ZnAl2Se4 (I-4)
functional: r²SCAN
E_f: -0.99 eV/atom

tetragonal RbPb₄CuTe₅ (No. 82)
functional: r²SCAN
E_f: -0.52 eV/atom

LiAuZn2 (Fm-3m)
functional: BEEF-vdW
E_f: -0.33 eV/atom

tetragonal TlPN₂ (No. 122)
functional: r²SCAN+rVV10
E_f: -0.24 eV/atom

cubic K₂TiTeO₆ (No. 225)
functional: r²SCAN
E_f: -2.09 eV/atom

hexagonal KNaLi₁₂S₇ (No. 174)
functional: r²SCAN+rVV10
E_f: -1.46 eV/atom

trigonal RbNa₂Nb₃O₉ (No. 158)
functional: r²SCAN
E_f: -2.71 eV/atom

Ba2MoO4 (I4/mmm)
functional: r²SCAN
E_f: -2.71 eV/atom

cubic Mg₂RhPd (No. 225)
functional: r²SCAN
E_f: -0.63 eV/atom

monoclinic NaSbP₂Se₆ (No. 4)
functional: r²SCAN+rVV10
E_f: -0.39 eV/atom

Rh2S3 (P21/m)
functional: r²SCAN
E_f: -0.56 eV/atom
experiment: Rh2S3 (Pbcn): formation enthalpy -262.47 kJ/mol (298 K)

tetragonal Li₂MnFeO₄ (No. 119)
functional: r²SCAN+U
E_f: -2.03 eV/atom

YP12I3 (P21/m)
functional: r²SCAN+rVV10
E_f: -0.38 eV/atom

trigonal YBiBr₆ (No. 149)
functional: r²SCAN
E_f: -1.50 eV/atom

LiZnI5 (Cm)
functional: r²SCAN
E_f: -0.65 eV/atom

tetragonal BaAcTe₄ (No. 99)
functional: r²SCAN+rVV10
E_f: -1.52 eV/atom

Lu4Pt3 (P4/mmm)
functional: r²SCAN
E_f: -1.15 eV/atom

orthorhombic PbP (No. 51)
functional: r²SCAN
E_f: 0.03 eV/atom

tetragonal CsInSiS₄ (No. 125)
functional: r²SCAN+rVV10
E_f: -1.03 eV/atom

monoclinic LiAcSb₂Se (No. 8)
functional: r²SCAN+rVV10
E_f: -1.24 eV/atom

orthorhombic strontium tetrafluoroberyllate (No. 33)
functional: r²SCAN
E_f: -3.92 eV/atom

SiP2OF2 (P1)
functional: r²SCAN+rVV10
E_f: -2.17 eV/atom

Sr4SnSi3 (Pmm2)
functional: r²SCAN
E_f: -0.58 eV/atom

ScRh3H4 (P-43m)
functional: r²SCAN
E_f: -0.46 eV/atom

monoclinic YTiO₃Br (No. 12)
functional: r²SCAN
E_f: -3.28 eV/atom

LiZrAlSi2 (P3m1)
functional: r²SCAN
E_f: -0.32 eV/atom

orthorhombic Ca₃GeBr₂ (No. 71)
functional: r²SCAN+rVV10
E_f: -1.51 eV/atom

orthorhombic yttrium(III) phosphate (No. 63)
functional: r²SCAN
E_f: -3.28 eV/atom

cubic NiSnTe (No. 216)
functional: PBEsol
E_f: -0.10 eV/atom

orthorhombic SrMgH₂F₂ (No. 36)
functional: optB86b-vdW
E_f: -2.16 eV/atom

UTiB4 (P6/mmm)
functional: r²SCAN
E_f: -0.86 eV/atom

hexagonal thorium diboride (No. 191)
functional: r²SCAN
E_f: -0.48 eV/atom